formula, case, functional, remark, result
amorphous In-Ga-Zn oxide (In:Ga:Zn = 2:1:1), "O atom (neighbours Zn at 1.92 Å (which has 4 O), Zn at 2.08 Å (4 O), In at 2.14 Å (5 O), In at 2.15 Å (5 O); 3.33 Å from the defect) at an O vacancy (charge +2; the missing O was bonded to 3 In and 1 Zn; nearest metals Zn at 2.1 Å, In at 2.2 Å, In at 2.8 Å, In at 2.9 Å and Ga at 3.1 Å)", HSE06 on r2SCAN geometries, such values missed their lab check; a learned potential made the glass; includes a lasting rearrangement of the glass, ¹⁷O quadrupolar coupling constant C_Q 2.18 MHz; electric-field-gradient (EFG) asymmetry η 0.69
a-In–Ga–Zn–O with cation ratio In:Ga:Zn = 4:2:3, "O atom (bonded to 3 In; 3.50 Å from the defect) at an O vacancy holding one H (charge +1; as H on metal; the missing O was bonded to 1 In, 1 Ga and 2 Zn; nearest metals Zn at 1.8 Å, Zn at 2.1 Å, In at 2.5 Å, Ga at 2.9 Å and Zn at 3.4 Å)", LAK on r2SCAN geometries, such values missed their lab check; a learned potential made the glass, ¹⁷O quadrupolar coupling constant C_Q 5.24 MHz
a-In–Ga–Zn–O with cation ratio In:Ga:Zn = 2:1:2, "O atom (bonded to 2 In and 1 Ga; 2.70 Å from the defect) at interstitial H (charge -1; as H on metal; nearest metals In at 1.8 Å, In at 2.0 Å, In at 3.0 Å, Ga at 3.0 Å and Zn at 3.2 Å)", r2SCAN meta-GGA, such values missed their lab check; a learned potential made the glass; usually not the lowest form at this charge, ¹⁷O quadrupolar coupling constant C_Q 5.11 MHz; electric-field-gradient (EFG) asymmetry η 0.27
amorphous In2O3, "O atom (bonded to 4 In; 3.17 Å from the defect) at interstitial H (charge +1; as a hydroxyl; nearest metals In at 2.6 Å, In at 2.8 Å, In at 2.9 Å, In at 3.2 Å and In at 3.3 Å)", r2SCAN meta-GGA, such values missed their lab check; a learned potential made the glass, ¹⁷O quadrupolar coupling constant C_Q 2.48 MHz; electric-field-gradient (EFG) asymmetry η 0.33
a-In–Ga–Zn–O with cation ratio In:Ga:Zn = 1:2:1, "O atom (neighbours Ga at 1.83 Å (which has 4 O), Zn at 1.95 Å (4 O), Zn at 1.97 Å (4 O); 2.98 Å from the defect) at an O vacancy holding one H (charge -1; as H on metal; the missing O was bonded to 1 In, 1 Ga and 1 Zn; nearest metals Ga at 1.7 Å, In at 2.1 Å, Zn at 2.5 Å, Ga at 2.9 Å and Ga at 3.1 Å)", LAK on r2SCAN geometries, "such values missed their lab check; a learned potential made the glass; it may ionize in a larger cell; metals trap two of the electrons, and in HSE06 such forms are almost never as stable as charge +1", ¹⁷O quadrupolar coupling constant C_Q 5.14 MHz; electric-field-gradient (EFG) asymmetry η 0.34
amorphous Ga2O3, "O atom (bonded to 3 Ga at 1.83 to 1.99 Å) (the lower in coupling of 2 such), defect-free, quenched sample 4", r2SCAN with semicore states, such values missed their lab check; a learned potential made the glass, ¹⁷O quadrupolar coupling constant C_Q 4.91 MHz
a-In–Ga–Zn–O with cation ratio In:Ga:Zn = 1:3:2, "O atom (bonded to 1 In, 1 Ga and 1 Zn; 3.39 Å from the defect) at interstitial H (charge +1; as a hydroxyl; nearest metals Ga at 2.4 Å, Zn at 2.6 Å, In at 2.6 Å, Ga at 2.7 Å and Zn at 2.9 Å)", LAK on r2SCAN geometries, such values missed their lab check; a learned potential made the glass, ¹⁷O quadrupolar coupling constant C_Q 5.86 MHz
a-In–Ga–Zn–O with cation ratio In:Ga:Zn = 10:1:1, "O atom (bonded to 4 In; 2.97 Å from the defect) at interstitial H (charge +1; as a hydroxyl; nearest metals In at 2.7 Å, In at 2.7 Å, In at 2.8 Å, In at 2.8 Å and In at 2.9 Å)", r2SCAN meta-GGA, such values missed their lab check; a learned potential made the glass, ¹⁷O quadrupolar coupling constant C_Q 1.38 MHz; electric-field-gradient (EFG) asymmetry η 0.78
a-InGaZnO₄ (cooling rate 3 K/ps), "O atom (bonded to 1 Ga and 3 Zn; 2.68 Å from the defect) at interstitial H (charge -1; as H on metal; nearest metals Zn at 1.6 Å, Ga at 2.0 Å, Zn at 2.2 Å, Zn at 2.8 Å and Ga at 2.9 Å)", HSE06 on r2SCAN geometries, such values missed their lab check; a learned potential made the glass; usually not the lowest form at this charge, ¹⁷O quadrupolar coupling constant C_Q 2.01 MHz
amorphous In-Zn mixed oxide with a molar In-to-Zn ratio of 1:5, "O atom (bonded to 4 Zn at 1.95 to 2.04 Å) (the higher in coupling of 2 such), defect-free, quenched sample 1", r2SCAN with semicore states, such values missed their lab check; a learned potential made the glass, ¹⁷O quadrupolar coupling constant C_Q 2.77 MHz
amorphous In-Ga-Zn oxide (In:Ga:Zn = 4:1:1), "O atom (bonded to 3 In and 1 Zn; 2.50 Å from the defect) at an O vacancy (charge 0; the missing O was bonded to 3 In and 1 Zn; nearest metals Zn at 1.9 Å, In at 2.0 Å, In at 2.1 Å, In at 2.3 Å and In at 3.7 Å)", r2SCAN meta-GGA, such values missed their lab check; a learned potential made the glass; it may ionize in a larger cell, ¹⁷O quadrupolar coupling constant C_Q 4.60 MHz; electric-field-gradient (EFG) asymmetry η 0.50
amorphous Ga-Zn oxide (Ga:Zn = 1:5), "O atom (bonded to 4 Zn at 1.92 to 2.03 Å), defect-free, quenched sample 1", HSE06 on r2SCAN geometries, such values missed their lab check; a learned potential made the glass, ¹⁷O quadrupolar coupling constant C_Q 1.65 MHz
amorphous In-Ga-Zn oxide (In:Ga:Zn = 5:1:3), "O atom (bonded to 4 In; 3.86 Å from the defect) at an O vacancy (charge +2; the missing O was bonded to 3 In and 1 Ga; nearest metals In at 2.3 Å, In at 2.3 Å, Ga at 2.5 Å, In at 2.6 Å and In at 3.4 Å)", HSE06 on r2SCAN geometries, such values missed their lab check; a learned potential made the glass, ¹⁷O quadrupolar coupling constant C_Q 2.87 MHz
a-In–Ga–Zn–O with cation ratio In:Ga:Zn = 5:1:6, "O atom (bonded to 2 In and 2 Zn; 3.02 Å from the defect) at an O vacancy (charge +2; the missing O was bonded to 2 In and 2 Zn; nearest metals Zn at 2.3 Å, In at 2.4 Å, Zn at 2.5 Å, In at 2.6 Å and Zn at 3.0 Å)", HSE06 on r2SCAN geometries, such values missed their lab check; a learned potential made the glass, ¹⁷O quadrupolar coupling constant C_Q 2.01 MHz
amorphous In-Ga mixed oxide with a molar In-to-Ga ratio of 1:1, "O atom (bonded to 2 In and 1 Ga; 3.71 Å from the defect) at interstitial H (charge -1; as a hydroxyl; nearest metals Ga at 2.4 Å, Ga at 2.5 Å, Ga at 2.5 Å, Ga at 2.8 Å and In at 2.9 Å)", HSE06 on r2SCAN geometries, "such values missed their lab check; a learned potential made the glass; it may ionize in a larger cell; metals trap two of the electrons, and in HSE06 such forms are almost never as stable as charge +1; includes a lasting rearrangement of the glass", ¹⁷O quadrupolar coupling constant C_Q 5.73 MHz
amorphous Ga-Zn mixed oxide with a molar Ga-to-Zn ratio of 1:2, "O atom (bonded to 2 Ga and 1 Zn; 3.35 Å from the defect) at interstitial H (charge +1; as a hydroxyl; nearest metals Ga at 2.4 Å, Zn at 2.5 Å, Zn at 2.6 Å, Ga at 2.8 Å and Zn at 3.1 Å)", LAK on r2SCAN geometries, such values missed their lab check; a learned potential made the glass, ¹⁷O quadrupolar coupling constant C_Q 3.54 MHz